DFT results

1. cadmium monoxide(0001) slab (No. 194), 7.1 Å film: GGA-PBEsol computed energy gap 0.41 eV; vs expt.: bulk CdO (Fm-3m): optical gap 2.5 eV (direct)
2. Sr2Ag2In, (101) film, about 9 Å thick (on the ordered crystal's own axes), with Na for the outermost Sr: GGA-PBEsol average nearest-neighbor distance 2.931 Å, separation of the outermost nuclei along the surface normal 9.225 Å, first-neighbor distance from a substitutional site to the film's host atoms 2.895 Å
3. NiPd$_{2}$Zn (No. 123), substitutional Al impurity at the Zn site, 1 in 8: r²SCAN energy of substitution -1.09 eV
4. Ga2PAs (P21/m), neutral Ga vacancy (next to 1 As, 1 Ga and 2 P), 32-atom cell: HSE computed width of the largest electronic gap close to E$_{F}$ 0.773 eV, computed energy separation between the highest filled and lowest empty states 0.000 eV; vs expt.: undoped GaP0.5As0.5 (alloy, F-43m): band gap 2.05 eV
5. BrCuO$_{2}$Sr$_{2}$(11$\bar{2}$0) slab (No. 166), 6.0 Å film: HSEsol ionisation energy 4.30 eV
6. Cu$_{4}$Hg$_{2}$S$_{4}$Se$_{3}$Si$_{2}$Te (No. 1): r²SCAN (remark: doubtful: the gap is so narrow that the bands may be inverted) orientationally averaged effective hole mass (harmonic average) 0.379 m₀
7. Co3Cu4 (R3): v2-sregTM density of states N(E) averaged over approximately E$_{F}$ ± 0.4 eV 0.737 states/eV per atom, degree of spin polarisation around E$_{F}$ -58.32 %, maximum site-projected spin moment 1.671 Bohr magnetons
8. Au$_{4}$Rh(110) slab (No. 87), 13.5 Å film: HSEsol workfunction 5.26 eV
9. Al4AsSb3 (P3m1), (11-20) surface, 4.3 Å film: HSE ionisation energy 5.81 eV
10. Sc2PdSi2 (P4/mbm), (100) surface, 6.3 Å film: r2SCAN+D3(BJ) workfunction 3.73 eV
11. Sc6Ag5Bi (C2/m), Nb substituting for Sc (next to 6 Ag, 2 Bi and 6 Sc), 1 in 12: HSEsol density of states N(E) averaged over approximately E$_{F}$ ± 0.4 eV 0.566 states/eV per atom
12. SbSc$_{2}$Se(11$\bar{2}$0) slab (No. 187), 5.9 Å film: GGA-PBEsol surface energy per unit area 1.11 J m-2
13. C$_{2}$Nb$_{2}$Ti(110) slab (No. 15), 17.8 Å film: vdW-DF-cx (remark: doubtful: it includes the strain energy of another functional's geometry) surface energy per unit area 3.58 J m-2
14. MoTi$_{3}$V$_{2}$ (No. 65): GGA-PBEsol (remark: not the ground state; doubtful) density of states N(E) averaged over approximately E$_{F}$ ± 0.4 eV 1.621 states/eV per atom, maximum zone-centre vibrational frequency of the computational cell 265.0 cm^-1
15. CdHg4SeTe4 (Imm2): GGA-PBEsol formation energy from the elements -0.20 eV atom⁻¹
16. SiV$_{5}$ (No. 65): r2SCAN+D3(BJ)-ATM formation energy from the elements -0.29 eV atom⁻¹
17. BaSrCa4O6 (C2/m): r²SCAN D$_{calc}$ 4.274 g/cm3, average nearest-neighbor distance 2.444 Å, cell length a 18.43 Å, cell parameter along the b axis 3.519 Å, cell length c 6.110 Å, conventional-cell β 109.3 deg
18. Z-phase CrNTa(100) slab (No. 129), 6.0 Å film: TM density of states N(E) averaged over approximately E$_{F}$ ± 0.2 eV 0.765 states/eV per atom
19. LaPtAuSi2, (100) film, about 11 Å thick (on the ordered crystal's own axes): HISS+SOC computed energy gap 0.00 eV
20. AlAs$_{5}$Ga$_{3}$In$_{2}$P (No. 146): rSCAN formation energy from the elements -0.44 eV atom⁻¹
21. Br$_{2}$HgO$_{2}$Sr$_{2}$ (No. 12), neutral Hg vacancy, 28-atom cell: HSE computed width of the largest electronic gap close to E$_{F}$ 2.554 eV, computed energy separation between the highest filled and lowest empty states 2.554 eV, total magnetic moment per cell 2 Bohr magnetons, maximum site-projected spin moment 0.904 Bohr magnetons
22. PuRu$_{2}$Si$_{2}$ (No. 139): r2SCAN+SOC total magnetic moment per atom 1.03 μ_B/atom
23. AlPd$_{3}$Zn$_{2}$Zr$_{3}$ (No. 8): r2SCAN+SOC density of states N(E) averaged over approximately E$_{F}$ ± 0.4 eV 0.620 states/eV per atom
24. Mg$_{3}$Se$_{2}$Te(010) slab (No. 9), 6.5 Å film: MGGAC computed energy gap 3.49 eV
25. dimagnesium silicate (No. 122), substitutional Se impurity at the O site, 1 in 24: HSE computed width of the largest electronic gap close to E$_{F}$ 4.361 eV, computed energy separation between the highest filled and lowest empty states 4.361 eV; vs expt.: undoped Mg2SiO4 (forsterite, Pnma): band gap 8.7 eV (300 K, normal-incidence specular reflectance)
26. HfS$_{8}$SnV$_{2}$ (No. 6), free-standing 2D crystal, 1 layer: HSE06+D3(BJ) (remark: doubtful: it includes the strain energy of another functional's geometry) formation energy from the elements -1.00 eV atom⁻¹
27. Ta3WMo (C2/m), (010) surface, 6.8 Å film: vdW-DF2 workfunction 4.93 eV
28. V11Ir (Immm), (001) surface, 12.5 Å film: GGA-PBEsol density of states N(E) averaged over approximately E$_{F}$ ± 0.2 eV 1.214 states/eV per atom
29. ordered Sn$_{0.1875}$Si$_{0.3125}$Ge$_{0.5}$ (No. 160), neutral Sn vacancy (site 1 of 3), 48-atom cell: GGA-PBEsol (remark: doubtful: it relaxed to a cell whose proportions differ from the given one's by over 8%) density of states N(E) averaged over approximately E$_{F}$ ± 0.4 eV 0.172 states/eV per atom
30. M-type lutetium orthotantalate, substitutional Pd impurity at the Lu site, 1 in 4: HSE computed width of the largest electronic gap close to E$_{F}$ 2.256 eV, computed energy separation between the highest filled and lowest empty states 2.256 eV, total magnetic moment per cell 1 Bohr magnetons, maximum site-projected spin moment 0.626 Bohr magnetons
31. Ba$_{3}$Rh(100) slab (No. 63), 10.6 Å film: r²SCAN computed energy gap 0.00 eV
32. Cd$_{2}$In$_{3}$P$_{3}$Se$_{3}$Zn (No. 8): r²SCAN bulk modulus B$_{0}$ 62 GPa